Task: estimate the r²SCAN+U result for CuCrV4O12 (C2).
Answer: mean atomic volume 13 Å^3/atom

Task: estimate the r²SCAN result for Mn₂Cu₂Al₃ (Cmmm).
Answer: Bader volume averaged over Mn sites 14.9 Å³, Bader volume averaged over Cu sites 16.1 Å³ and Bader volume averaged over Al sites 10.9 Å³

Q: What does r²SCAN give for MgIn₄Ga (C2/m)?
A: The ε_1 at 633 nm is -43 and the imaginary part of the relative permittivity at 633 nm is 17.

Q: What does r²SCAN give for Zr₃O₃N₂ (Cm)?
A: The bulk elastic modulus is 188 GPa.

Q: What does r²SCAN+rVV10 give for La8SiSe4S3 (R-3m)?
A: The elastic stiffness C11 is 127 GPa, the elastic stiffness C12 is 40.3 GPa, the elastic stiffness C13 is 59.3 GPa, the elastic stiffness C33 is 110 GPa, the elastic stiffness C44 is 62.2 GPa and the elastic stiffness C14 is -26.7 GPa.

Q: What does r²SCAN+rVV10 give for KGaPo₂ (I4/mcm)?
A: The formation enthalpy is -0.6 eV atom⁻¹.

Task: estimate the r²SCAN+rVV10 result for SrTcBr₆ (C2/m).
Answer: abs(C_Q) for Tc 2.27 MHz and position of the highest-frequency peak in the technetium NQR spectrum 0.352 MHz

Task: estimate the r²SCAN result for TaNbFe₂ (Fm3̄m).
Answer: 5d orbital population per Ta atom (occupied states) 4.0, normalized first moment of the occupied Ta 5d projected density of states about E_F -2.67 eV, 4d orbital population per Nb atom (occupied states) 4.3, normalized first moment of the occupied Nb 4d projected density of states about E_F -2.71 eV, 3d orbital population per Fe atom (occupied states) 6.8 and normalized first moment of the occupied Fe 3d projected density of states about E_F -2.17 eV

Task: estimate the r²SCAN result for UCoAl4 (P-62m).
Answer: 3p orbital population per Al atom (occupied states) 2.0 and normalized first moment of the occupied Al 3p projected density of states about E_F -3.69 eV

Task: estimate the r²SCAN result for Zr₄CuAl₂ (I4mm).
Answer: average partial charge on zirconium by Bader partitioning 0.70 e, average partial charge on copper by Bader partitioning -1.17 e and average partial charge on aluminum by Bader partitioning -0.81 e

Q: What does r²SCAN give for Mg₃Ni₂Zn (Fd3̄m)?
A: The ε_1 at 633 nm is -13 and the imaginary part of the relative permittivity at 633 nm is 21.

Q: What does r²SCAN+rVV10 give for C₂₀H₂₂CdN₈O₆ (P1̄)?
A: The elastic stiffness C11 is 33.1 GPa, the elastic stiffness C12 is 11.6 GPa, the elastic stiffness C13 is 12.9 GPa, the elastic stiffness C22 is 19.9 GPa, the elastic stiffness C23 is 12.5 GPa and the elastic stiffness C33 is 16.4 GPa.